Calculated properties

Formula, Symmetry, Method, Result
Ca2MgAg4Al3, P-4m2, r2SCAN, mean Bader basin volume (Ca) 15.2 Å³; mean Bader basin volume (Mg) 7.6 Å³; mean Bader basin volume (Ag) 31.9 Å³; mean Bader basin volume (Al) 16.0 Å³
TlBa5I5, C2/m, r²SCAN+rVV10, mean Bader basin volume (Tl) 65.2 Å³; mean Bader basin volume (Ba) 31.9 Å³; mean Bader basin volume (I) 57.5 Å³
CsK2MnBr5, I4/mcm, r²SCAN+U+rVV10, mean Bader basin volume (Cs) 37.6 Å³; mean Bader basin volume (K) 21.6 Å³; mean Bader basin volume (Mn) 14.8 Å³; mean Bader basin volume (Br) 41.2 Å³
Fr3Os2O8, R-3m, r2SCAN, mean Bader basin volume (Fr) 38.8 Å³; mean Bader basin volume (Os) 14.2 Å³; mean Bader basin volume (O) 18.7 Å³
CHKN4O, P2_1/c, r²SCAN+rVV10, mean Bader basin volume (K) 20.1 Å³; mean Bader basin volume (C) 4.6 Å³; mean Bader basin volume (O) 18.3 Å³; mean Bader basin volume (N) 13.2 Å³; mean Bader basin volume (H) 2.1 Å³
Sc2Ag2C, R-3m, r2SCAN, mean Bader basin volume (Sc) 10.9 Å³; mean Bader basin volume (Ag) 23.7 Å³; mean Bader basin volume (C) 17.1 Å³
LiMn3S6, C2/m, r2SCAN, mean Bader basin volume (Li) 3.7 Å³; mean Bader basin volume (Mn) 9.3 Å³; mean Bader basin volume (S) 26.1 Å³
HfAu4Zn2, R-3m, r2SCAN, mean Bader basin volume (Hf) 13.1 Å³; mean Bader basin volume (Au) 21.7 Å³; mean Bader basin volume (Zn) 11.9 Å³
K4P21I, Cmcm, r²SCAN+rVV10, mean Bader basin volume (K) 23.0 Å³; mean Bader basin volume (P) 24.8 Å³; mean Bader basin volume (I) 66.5 Å³
Sr4Ag3Bi8, P-4m2, r²SCAN+rVV10, mean Bader basin volume (Sr) 19.9 Å³; mean Bader basin volume (Ag) 23.2 Å³; mean Bader basin volume (Bi) 38.3 Å³
PdAu2F6, P-1, r²SCAN+rVV10, mean Bader basin volume (Pd) 16.3 Å³; mean Bader basin volume (Au) 18.2 Å³; mean Bader basin volume (F) 12.2 Å³
Li4P2O7, P-1, r2SCAN, mean Bader basin volume (Li) 3.1 Å³; mean Bader basin volume (P) 2.8 Å³; mean Bader basin volume (O) 17.6 Å³
AuInAl, P4/nmm, r2SCAN, mean Bader basin volume (Au) 32.2 Å³; mean Bader basin volume (In) 21.3 Å³; mean Bader basin volume (Al) 8.3 Å³
NiRh2Zn4, I4/mmm, r2SCAN, mean Bader basin volume (Ni) 13.0 Å³; mean Bader basin volume (Rh) 17.6 Å³; mean Bader basin volume (Zn) 12.7 Å³
LaYPt4, F-43m, r2SCAN, mean Bader basin volume (La) 19.5 Å³; mean Bader basin volume (Y) 14.9 Å³; mean Bader basin volume (Pt) 20.4 Å³
CoRuTe4, P21/c, r2SCAN, mean Bader basin volume (Co) 13.0 Å³; mean Bader basin volume (Ru) 17.6 Å³; mean Bader basin volume (Te) 25.5 Å³
Y2W2C3, C2/m, r2SCAN, mean Bader basin volume (Y) 14.2 Å³; mean Bader basin volume (W) 17.6 Å³; mean Bader basin volume (C) 13.3 Å³
SrPtAl2, Cmcm, r2SCAN, mean Bader basin volume (Sr) 20.3 Å³; mean Bader basin volume (Pt) 39.5 Å³; mean Bader basin volume (Al) 14.8 Å³
Ta2Mo, Cmcm, r2SCAN, mean Bader basin volume (Ta) 16.6 Å³; mean Bader basin volume (Mo) 18.1 Å³
PtTe5, Cmmm, r²SCAN+rVV10, mean Bader basin volume (Pt) 22.2 Å³; mean Bader basin volume (Te) 31.5 Å³
Mg2Co12As7, P-6, r2SCAN, mean Bader basin volume (Mg) 5.8 Å³; mean Bader basin volume (Co) 11.5 Å³; mean Bader basin volume (As) 17.0 Å³
LaMn2Ge2, I4/mmm, r2SCAN, mean Bader basin volume (La) 22.4 Å³; mean Bader basin volume (Mn) 14.7 Å³; mean Bader basin volume (Ge) 23.5 Å³
K3La3ZrS8, R-3m, r²SCAN+rVV10, mean Bader basin volume (K) 21.6 Å³; mean Bader basin volume (La) 21.5 Å³; mean Bader basin volume (Zr) 12.9 Å³; mean Bader basin volume (S) 35.0 Å³
RbZnSnCl5, C2/c, r²SCAN+rVV10, mean Bader basin volume (Rb) 29.0 Å³; mean Bader basin volume (Zn) 12.7 Å³; mean Bader basin volume (Sn) 22.6 Å³; mean Bader basin volume (Cl) 34.8 Å³
Sr2CaMoN4, Pmn2_1, r2SCAN, mean Bader basin volume (Sr) 19.3 Å³; mean Bader basin volume (Ca) 14.3 Å³; mean Bader basin volume (Mo) 12.6 Å³; mean Bader basin volume (N) 20.5 Å³
Ca2P2Se6, P2_1/c, r2SCAN, mean Bader basin volume (Ca) 14.6 Å³; mean Bader basin volume (P) 14.5 Å³; mean Bader basin volume (Se) 32.5 Å³
NiPdTe3, Pm, r2SCAN, mean Bader basin volume (Ni) 13.1 Å³; mean Bader basin volume (Pd) 19.7 Å³; mean Bader basin volume (Te) 28.5 Å³
SrZnGe2O6, C2/c, r2SCAN, mean Bader basin volume (Sr) 16.8 Å³; mean Bader basin volume (Zn) 11.9 Å³; mean Bader basin volume (Ge) 8.1 Å³; mean Bader basin volume (O) 16.6 Å³
Ba3Ag2Ga4, C2/m, r2SCAN, mean Bader basin volume (Ba) 31.5 Å³; mean Bader basin volume (Ag) 27.8 Å³; mean Bader basin volume (Ga) 27.6 Å³
Na2PdBr6, P2_1/c, r²SCAN+rVV10, mean Bader basin volume (Na) 9.9 Å³; mean Bader basin volume (Pd) 14.2 Å³; mean Bader basin volume (Br) 33.7 Å³
RuPd3Pt12, P4/mmm, r2SCAN, mean Bader basin volume (Ru) 13.0 Å³; mean Bader basin volume (Pd) 13.5 Å³; mean Bader basin volume (Pt) 15.7 Å³
Pd3Bi, Pmmn, r2SCAN, mean Bader basin volume (Pd) 16.7 Å³; mean Bader basin volume (Bi) 19.1 Å³